Simulation summary

RPBE//r²SCAN+rVV10 gives the reaction I(g) → I(surface) on bare Cu(111) following iodine adsorption, 6.1 × 10¹⁴ cm⁻² I added (A = 0.66 nm² per surface cell) (remark: r2SCAN+rVV10 missed its lab check) a mean reaction energy (from zero up to this coverage) of -2.10 eV.
RPBE//r²SCAN+rVV10 predicts that the reaction Cl(g) → Cl(surface) on bare Ir(111) following chlorine adsorption, 11.8 × 10¹⁴ cm⁻² Cl added (A = 0.76 nm² per surface cell) (remark: r2SCAN+rVV10 missed its lab check; a rebuilt layer, which a real surface needn't reach) has a mean reaction energy (from zero up to this coverage) of -2.09 eV.
rev-vdW-DF2//r²SCAN+rVV10 predicts that the reaction F(g) → F(surface) on Mo(110)-(2×1)-O (0.5 ML, threefold hollow sites) after adsorption of 3.6 F atoms/nm² (A = 1.12 nm² per surface cell) (remark: r2SCAN+rVV10 missed its lab check) has a mean reaction energy (from zero up to this coverage) of -4.97 eV.
RPBE//r²SCAN+rVV10 predicts that the reaction OH(surface) + 1/2 Br2(g) → Br(surface) + 1/2 O2(g) + 1/2 H2(g) on OH-terminated β-Ga2O3(010) (5.8 terminal and 5.8 bridging groups per nm²) after exchange of 2.9 OH groups per nm² for bromine (A = 1.37 nm² per surface cell) (remark: not checked against measurements) has a mean reaction energy (from zero up to this coverage) of 1.31 eV.
rev-vdW-DF2//r²SCAN+rVV10 predicts that the reaction O(surface) + 1/2 S2(g) → S(surface) + 1/2 O2(g) on initially bare amorphous HfO2, after replacing 5.0 O per nm² by S (1.20 nm² cell) (remark: not checked against measurements; a rebuilt layer, which a real surface needn't reach; one patch of a glass that a learned potential made) has a mean reaction energy (from zero up to this coverage) of 1.84 eV.
HSE06//r²SCAN+rVV10 gives the reaction S(surface) + H2O(g) → O(surface) + H2S(g) on 1L MoS2, oxygen-for-sulfur substitution, 2.9 atoms/nm² (A = 1.40 nm² per surface cell) (remark: not checked against measurements) a mean reaction energy (from zero up to this coverage) of 1.44 eV and a mean reaction energy (from 0.7 per nm² up to this coverage) of 1.46 eV.
HSE06//r²SCAN+rVV10 gives the reaction O(surface) + F2(g) → 2 F(surface) + 1/2 O2(g) on initially pristine wurtzite-phase ZnO (10-10) after 1 O → 2 F exchange at 3.0 O per nm² (A = 1.34 nm² per surface cell) (remark: not checked against measurements) a mean reaction energy (from zero up to this coverage) of -4.76 eV.
RPBE//r²SCAN+rVV10 predicts that the reaction HCl(g) → HCl(surface, split or whole) on (10-10) face of β-Si3N4, initially adsorbate-free, following HCl uptake of 1.5 molecules/nm² (A = 1.32 nm² per surface cell) (remark: not checked against measurements; a rebuilt layer, which a real surface needn't reach) has a mean reaction energy (from zero up to this coverage) of -3.73 eV and a mean reaction energy (from 0.8 per nm² up to this coverage) of -3.82 eV.
r²SCAN+rVV10 gives the reaction 1/2 N2(g) → N(surface) on initially bare Al(111), after adsorbing 14.5 N per nm² (0.83 nm² cell) (remark: this method missed its lab check; a rebuilt layer, which a real surface needn't reach) a mean reaction energy (from zero up to this coverage) of -2.22 eV and a mean reaction energy (from 10.9 per nm² up to this coverage) of -2.76 eV.
r²SCAN+rVV10 predicts that the reaction S(g) → S(surface) on bare Ru(0001) following sulfur adsorption, 1.3 × 10¹⁴ cm⁻² S added (A = 0.76 nm² per surface cell) (remark: this method missed its lab check) has a mean reaction energy (from zero up to this coverage) of -6.14 eV.
rev-vdW-DF2//r²SCAN+rVV10 gives the reaction O(g) → O(surface) on initially clean NiAl(110) after adsorption of 26.0 O atoms per nm² (A = 0.92 nm² per surface cell) (remark: r2SCAN+rVV10 missed its lab check; a rebuilt layer, which a real surface needn't reach) a mean reaction energy (from zero up to this coverage) of -7.02 eV.
RPA@PBEsol//r²SCAN+rVV10 gives the reaction HF(g) → HF(surface, split or whole) on SiO2(101) (α-cristobalite, 4.9 single silanols per nm² as prepared) after adsorption of HF to a coverage of 2.5 per nm² (A = 1.63 nm² per surface cell) (remark: not checked against measurements) a mean reaction energy (from zero up to this coverage) of -0.95 eV.